Simulation summary

crystal; case; functional; remark; result
α-cristobalite SiO2(101) with 4.9 single silanols per nm²; "reaction O-Zr(NEtMe)2(OH)* + H2O → O-Zr(NEtMe)(OH)2* + HNEtMe (co-reactant's ligand exchange; following O-H* + Zr(NEtMe)4 → O-Zr(NEtMe)3* + HNEtMe and then O-Zr(NEtMe)3* + H2O → O-Zr(NEtMe)2(OH)* + HNEtMe; the grafted Zr is bonded to one O and one OH of the surface), 1.63 nm² cell"; HSE06-D3(BJ)//r2SCAN+rVV10 with a ωB97M-V cluster correction; not checked against measurements; "reactant Ead (negative for exothermic adsorption) -0.81 eV; net energy change from isolated reactants to isolated products -0.76 eV; ΔE (separated reactants → adsorbed products, before desorption) -1.63 eV; desorption energy of the gas-phase product 0.87 eV"
clean germanium (001) surface with a 2×1 reconstruction; "reaction B2H6(g) → BH3* + BH3* (dissociative adsorption; the two halves go to neighbouring atoms of two dimers in one row) at whichever two nearby dimer atoms give the lowest path (bare Ge and bare Ge), slab model with a 2.56 nm² lateral cell"; rev-vdW-DF2//r2SCAN+rVV10; not checked against measurements; "pre-reaction adsorption energy, negative when bound -0.30 eV; energy change on going from the separated reactants to the product 0.09 eV; E_rxn at the most stable site found (product vs. separated reactants) -0.14 eV"
2×1-reconstructed Si(001), otherwise H-terminated; reaction SiH2Br2(g) → SiH2Br* + Br* (dissociative adsorption) at neighbouring atoms of two dimers in one row (bare Si and bare Si), slab model with a 2.36 nm² lateral cell; HSE06-D3(BJ)//r2SCAN+rVV10; not checked against measurements; "pre-reaction adsorption energy, negative when bound -0.68 eV; energy change on going from the separated reactants to the product -2.89 eV"